Calculated properties

SevenNet-0 (machine-learned potential) predicts that La₆CuAuAl₆Si₄ in P-62m (+1.5% biaxial strain in the (0001) plane) has a volume of 22.6 Å³ per atom.
MACE-MPA-0+D3(BJ) (machine-learned potential) predicts that Cd3Mg3S4Se2 in C2/m (remark: without LO-TO splitting) has a highest zone-center phonon of 282 cm⁻¹.
RPA@r2SCAN gives magnesium gallium tin nitride (MgGa₂SnN₄) in Pmm2 an energy relative to the I-42m order of 44.12 meV/atom.
HSE06+D3 predicts that HfSe3 in P21/m (+1% uniaxial strain along [100]) has a calculated smallest direct gap of 1.356 eV, an energy relative to the unstrained cell of 0.672 meV/atom and a uniaxial stress, positive in tension of 0.967 GPa.
rVV10 predicts that C₄H₅N₃Se₅ in P-1 (remark: without LO-TO splitting) has a highest zone-center phonon of 3356 cm⁻¹.
r²SCAN gives the Pt-Ag compound Pt₅Ag in P4/mmm (+1.6% biaxial strain in the (100) plane) a volume of 15.9 Å³ per atom.
r2SCAN+D3(BJ) predicts that C₁₀Br₂₂ in P-1 (remark: doubtful: the cells may differ in a second way, such as a distortion that only some of them made, so their differences needn't come from the stated change) has a formation energy of 0.16 eV per atom.
LDA predicts that ordered MnAl₀.₅Ga₀.₅ in P4/mmm (on the lattice of Mn2CuGa) has a magnetic moment of 1.01 μB per atom.